When an isolated sheet of Ni3GaTe2 (P63/mmc) (2 layers thick) is calculated with r2SCAN+D3(BJ), the workfunction is 4.37 eV.
When a Zr3CoAl3Sn2(10-10) slab (P-62m) (18.1-Å-thick slab) is calculated with HSEsol, the workfunction is 3.79 eV.
We ran BLYP on a LaPdGaAl(11-20) slab (R3m) (4.2-Å-thick slab) and found that its workfunction is 3.09 eV.
When a RhNiCuGa(1 1 0) slab (F-43m) (10.2-Å-thick slab) is calculated with optB88-vdW, the workfunction is 4.87 eV.
We ran r2SCAN on a Ti2As(0 0 1) slab (Pnma) (8.1-Å-thick slab) and found that its workfunction is 4.01 eV.
We ran LDA on a thin (001)-oriented layer of Fe3Co4 (~10 Å thick ({100} of the parent cubic lattice), outermost Co replaced by Mn) and found that its workfunction is 4.05 eV.
We ran r2SCAN on a TaRh2Ga(1 1 0) slab (P4/mmm) (4.1-Å-thick slab) and found that its workfunction is 4.45 eV.
When the (001) surface of AmP (Fm-3m) (8.4 Å film) is calculated with MS-B86bl, the workfunction is 3.40 eV.
When a CrIr2Zn(1 1 0) slab (P4/mmm) (9.6-Å-thick slab) is calculated with r2SCAN, the workfunction is 4.99 eV.
We ran PBEsol on a (110) film of Ta2AuAl (about 8 Å thick) and found that its workfunction is 4.60 eV.
When the (100) surface of LiRaAgAs2 (I-4m2) (6.9 Å film) is calculated with r2SCAN, the workfunction is 2.72 eV.
We ran PBEsol on a Mo4Cr(1 1 0) slab (I4/m) (14.6-Å-thick slab) and found that its workfunction is 4.08 eV.